{"formula": "bond cleavage in (CH3)3CNH2* yielding CH3C(CH2)(CH3)NH2* and H* on the Mo/N-terminated (001) facet of β-phase Mo2N", "xc": "optB88-vdW//rev-vdW-DF2", "remark": "not checked against measurements", "ΔEr (each adsorbed species calculated separately) [eV]": -0.12}
{"formula": "sinoite (Si2ON2)", "case": "Ba substitutional on Si", "xc": "DFT-HSE06", "remark": "this charge state isn't settled", "dNN(Ba–O) at q = +3 [Å]": 2.32, "Δr(Ba) from the lattice site, q = +3 [Å]": 2.36, "dNN(Ba–O) at q = +2 [Å]": 2.33, "Δr(Ba) from the lattice site, q = +2 [Å]": 2.21, "dNN(Ba–O) at q = +1 [Å]": 2.28, "Δr(Ba) from the lattice site, q = +1 [Å]": 2.09}